First-principles data

boron carbide (Cm), P interstitial, optimal growth conditions for doping, P at -1.33 eV on a chemical-potential scale where the pure element is 0 by r2SCAN with HSE06 band edges (remark: a lower state may be missing; an unsure finite-size correction; not checked against measurements) => formation energy at the VBM for charge state +3 5.69 eV
B-tantalum pentoxide (C2/c), Mg at the Ta position, under the most favourable growth conditions for the dopant, Δμ_Mg = -5.48 eV and Δμ_Ta = -8.07 eV relative to the elemental phases by r2SCAN with HSE06 band edges + a polaron self-interaction correction (remark: not checked against measurements) => formation energy at the VBM for charge state -2 7.87 eV
α-bismuth telluride, C at the Bi position, under the most favourable growth conditions for the dopant, Δμ_C = 0 eV and Δμ_Bi = -0.67 eV relative to the elemental phases by r2SCAN+rVV10 with HSE06 band edges (remark: not checked against measurements) => formation energy at the VBM for charge state +3 4.21 eV, formation energy at the VBM for charge state +1 4.16 eV, formation energy at the VBM for charge state 0 4.13 eV, formation energy at the VBM for charge state -1 4.80 eV, ΔHf (EF = E_VBM + Eg/2) 4.13 eV
2H-tungsten diselenide (P63/mmc), Sn at the W position, under the most favourable growth conditions for the dopant, Δμ_Sn = -0.58 eV and Δμ_W = -1.09 eV relative to the elemental phases by r2SCAN+rVV10 with HSE06 band edges (remark: the defect may not keep this charge in a larger cell; not checked against measurements) => formation energy at the VBM for charge state +2 4.01 eV
gallium arsenide, H interstitial, optimal growth conditions for doping, H at -0.71 eV on a chemical-potential scale where the pure element is 0 by r2SCAN with HSE06 band edges (remark: not checked against measurements) => formation energy at the VBM for charge state +1 1.46 eV, formation energy at the VBM for charge state -1 3.18 eV, ΔHf (EF = E_VBM + Eg/2) 2.14 eV
cubic boron phosphide, Mo interstitial, optimal growth conditions for doping, Mo at -0.75 eV on a chemical-potential scale where the pure element is 0 by r2SCAN with HSE06 band edges (remark: a lower state may be missing; not checked against measurements) => formation energy at the VBM for charge state +1 6.09 eV, formation energy at the VBM for charge state 0 6.85 eV, formation energy at the VBM for charge state -1 8.88 eV, formation energy at the VBM for charge state -2 11.76 eV, ΔHf (EF = E_VBM + Eg/2) 6.85 eV
4H-SiC (P63mc), interstitial Al, in the growth that favours it most, with chemical potentials relative to the elements of 0 eV for Al by r2SCAN with HSE06 band edges (remark: a lower state may be missing; not checked against measurements) => formation energy at the VBM for charge state +2 3.63 eV, formation energy at the VBM for charge state +1 5.93 eV
polar orthorhombic zirconia, Li interstitial, optimal growth conditions for doping, Li at -0.6 eV on a chemical-potential scale where the pure element is 0 by r2SCAN with HSE06 band edges (remark: a lower state may be missing; not checked against measurements) => formation energy at the VBM for charge state +1 -2.83 eV, ΔHf (EF = E_VBM + Eg/2) -0.08 eV
ferroelectric orthorhombic hafnium oxide, Br at the O position, site 4a (3 Hf, 1 O neighbours, ⟨d⟩ = 2.21 Å), growth regime that favours it most, Δμ(Br) = -1.93 eV, Δμ(O) = -5.54 eV by r2SCAN with HSE06 band edges (remark: not converged with the cell's size; not checked against measurements) => formation energy at the VBM for charge state +1 -0.35 eV, ΔHf (EF = E_VBM + Eg/2) 2.69 eV
zinc-blende Ge0.5Si0.5, Ag at the Si position, under the most favourable growth conditions for the dopant, Δμ_Ag = 0 eV and Δμ_Si = 0 eV relative to the elemental phases by r2SCAN with HSE06 band edges (remark: the defect may not keep this charge in a larger cell; not checked against measurements) => formation energy at the VBM for charge state -3 5.70 eV
tellurium-I, Sb on a lattice site, under the most favourable growth conditions for the dopant, Δμ_Sb = -0.33 eV and Δμ_Te = 0 eV relative to the elemental phases by r2SCAN+rVV10 with HSE06 band edges (remark: an unsure finite-size correction; not checked against measurements) => formation energy at the VBM for charge state -1 0.78 eV, ΔHf (EF = E_VBM + Eg/2) 0.47 eV
gallium nitride, Ar interstitial, optimal growth conditions for doping, Ar at 0 eV on a chemical-potential scale where the pure element is 0 by r2SCAN with HSE06 band edges (remark: a lower state may be missing; not checked against measurements) => formation energy at the VBM for charge state +2 7.89 eV, formation energy at the VBM for charge state +1 8.45 eV, formation energy at the VBM for charge state 0 9.91 eV, ΔHf (EF = E_VBM + Eg/2) 9.91 eV
c-indium oxide, P interstitial, atoms exchanged with reservoirs of the pure elements by DFT-HSE06 (remark: a lower state may be missing; not checked against measurements) => formation energy at the VBM for charge state +4 -7.46 eV, formation energy at the VBM for charge state +3 -5.28 eV
hexagonal cadmium selenide, Zr at the Cd position, under the most favourable growth conditions for the dopant, Δμ_Zr = -1.84 eV and Δμ_Cd = 0 eV relative to the elemental phases by r2SCAN+rVV10 with HSE06 band edges (remark: not checked against measurements) => formation energy at the VBM for charge state +2 -1.25 eV, ΔHf (EF = E_VBM + Eg/2) 0.33 eV
rhombohedral BaTiO3 (R3m), Ge on Ba's site, in the growth that favours it most, with chemical potentials relative to the elements of 0 eV for Ge and -4.09 eV for Ba by r2SCAN with HSE06 band edges (remark: not checked against measurements) => formation energy at the VBM for charge state +2 -2.23 eV, formation energy at the VBM for charge state +1 -0.35 eV, formation energy at the VBM for charge state 0 1.21 eV, ΔHf (EF = E_VBM + Eg/2) 1.21 eV
hafnium silicate (I41/amd), Ru interstitial, optimal growth conditions for doping, Ru at 0 eV on a chemical-potential scale where the pure element is 0 by r2SCAN with HSE06 band edges (remark: a lower state may be missing; an unsure finite-size correction; not checked against measurements) => formation energy at the VBM for charge state +4 -3.60 eV, formation energy at the VBM for charge state +3 -2.99 eV
rutile SnO2 (P42/mnm), Ce on Sn's site, in the growth that favours it most, with chemical potentials relative to the elements of -5.6 eV for Ce and -0.04 eV for Sn by r2SCAN with HSE06 band edges (remark: not checked against measurements) => formation energy at the VBM for charge state 0 1.48 eV, ΔHf (EF = E_VBM + Eg/2) 1.48 eV
zinc selenide, Ni at the Zn position, under the most favourable growth conditions for the dopant, Δμ_Ni = -0.33 eV and Δμ_Zn = -1.31 eV relative to the elemental phases by r2SCAN with HSE06 band edges (remark: not checked against measurements) => formation energy at the VBM for charge state +1 0.18 eV, formation energy at the VBM for charge state 0 0.46 eV, formation energy at the VBM for charge state -1 2.29 eV, formation energy at the VBM for charge state -2 5.49 eV, ΔHf (EF = E_VBM + Eg/2) 0.46 eV
rhombohedral molybdenum disulfide, C interstitial, optimal growth conditions for doping, C at 0 eV on a chemical-potential scale where the pure element is 0 by r2SCAN+rVV10 with HSE06 band edges (remark: a lower state may be missing; not checked against measurements) => formation energy at the VBM for charge state +2 4.59 eV, formation energy at the VBM for charge state +1 3.91 eV, formation energy at the VBM for charge state 0 3.88 eV, ΔHf (EF = E_VBM + Eg/2) 3.88 eV
hawleyite (cadmium sulfide), W interstitial, optimal growth conditions for doping, W at 0 eV on a chemical-potential scale where the pure element is 0 by r2SCAN with HSE06 band edges (remark: a lower state may be missing; not checked against measurements) => formation energy at the VBM for charge state +2 1.92 eV, formation energy at the VBM for charge state +1 3.59 eV, ΔHf (EF = E_VBM + Eg/2) 4.02 eV
indium phosphide, Au at the In position, under the most favourable growth conditions for the dopant, Δμ_Au = -0.04 eV and Δμ_In = -0.49 eV relative to the elemental phases by r2SCAN+rVV10 with HSE06 band edges (remark: the defect may not keep this charge in a larger cell; not checked against measurements) => formation energy at the VBM for charge state +2 2.37 eV
HfZrO4 (P-1), La on Zr's site, an ordered alloy, in the growth that favours it most, with chemical potentials relative to the elements of -8.08 eV for La and -9.04 eV for Zr by r2SCAN with HSE06 band edges + a polaron self-interaction correction (remark: not checked against measurements) => formation energy at the VBM for charge state 0 2.99 eV
1T-hafnium disulfide (P-3m1), Mo interstitial, optimal growth conditions for doping, Mo at 0 eV on a chemical-potential scale where the pure element is 0 by r2SCAN+rVV10 with HSE06 band edges (remark: a lower state may be missing; not converged with the cell's size; not checked against measurements) => formation energy at the VBM for charge state +5 -2.06 eV, formation energy at the VBM for charge state +4 -2.69 eV
rutile germanium dioxide (P42/mnm), Ta at the Ge position, under the most favourable growth conditions for the dopant, Δμ_Ta = -4 eV and Δμ_Ge = 0 eV relative to the elemental phases by r2SCAN with HSE06 band edges (remark: not checked against measurements) => formation energy at the VBM for charge state +1 -1.87 eV, ΔHf (EF = E_VBM + Eg/2) 0.01 eV
GeSi3 (P-4m2), interstitial W, an ordered alloy, in the growth that favours it most, with chemical potentials relative to the elements of -0.93 eV for W by r2SCAN with HSE06 band edges (remark: a lower state may be missing; not checked against measurements) => formation energy at the VBM for charge state 0 4.46 eV, ΔHf (EF = E_VBM + Eg/2) 4.46 eV
germanium, Li interstitial, optimal growth conditions for doping, Li at -0.6 eV on a chemical-potential scale where the pure element is 0 by r2SCAN with HSE06 band edges (remark: an unsure finite-size correction; a lower state may be missing; not checked against measurements) => formation energy at the VBM for charge state +1 0.25 eV, ΔHf (EF = E_VBM + Eg/2) 0.63 eV
α-quartz SiO2 (P3221), Ag on Si's site, in the growth that favours it most, with chemical potentials relative to the elements of 0 eV for Ag and -6.86 eV for Si by r2SCAN with HSE06 band edges (remark: not converged with the cell's size; an unsure finite-size correction; not checked against measurements) => formation energy at the VBM for charge state +3 3.87 eV, formation energy at the VBM for charge state -2 13.49 eV, formation energy at the VBM for charge state -3 20.15 eV
2H-MoTe2 (P63/mmc), interstitial C, in the growth that favours it most, with chemical potentials relative to the elements of 0 eV for C by r2SCAN+rVV10 with HSE06 band edges (remark: a lower state may be missing; not checked against measurements) => formation energy at the VBM for charge state +2 1.99 eV, formation energy at the VBM for charge state +1 2.33 eV, formation energy at the VBM for charge state 0 2.69 eV, formation energy at the VBM for charge state -1 4.02 eV, ΔHf (EF = E_VBM + Eg/2) 2.69 eV
diamond cubic Si (Fd-3m), interstitial Ru, in the growth that favours it most, with chemical potentials relative to the elements of -1.7 eV for Ru by r2SCAN with HSE06 band edges (remark: a lower state may be missing; not checked against measurements) => formation energy at the VBM for charge state +2 3.08 eV, formation energy at the VBM for charge state +1 2.98 eV, formation energy at the VBM for charge state 0 3.25 eV, formation energy at the VBM for charge state -1 4.28 eV, formation energy at the VBM for charge state -2 5.74 eV, ΔHf (EF = E_VBM + Eg/2) 3.25 eV
hexagonal boron nitride, O at the N position, under the most favourable growth conditions for the dopant, Δμ_O = -4.17 eV and Δμ_N = -2.61 eV relative to the elemental phases by r2SCAN+rVV10 with HSE06 band edges + a polaron self-interaction correction (remark: not checked against measurements) => formation energy at the VBM for charge state 0 2.70 eV
aluminum arsenide, Hf at the Al position, under the most favourable growth conditions for the dopant, Δμ_Hf = -1.23 eV and Δμ_Al = -0.18 eV relative to the elemental phases by r2SCAN with HSE06 band edges + a polaron self-interaction correction (remark: not checked against measurements) => formation energy at the VBM for charge state 0 2.41 eV
indium gallium zinc oxide (R3m), Ir at the Zn position, under the most favourable growth conditions for the dopant, Δμ_Ir = 0 eV and Δμ_Zn = -1.86 eV relative to the elemental phases by r2SCAN with HSE06 band edges (remark: an unsure finite-size correction; not checked against measurements) => formation energy at the VBM for charge state +3 -3.11 eV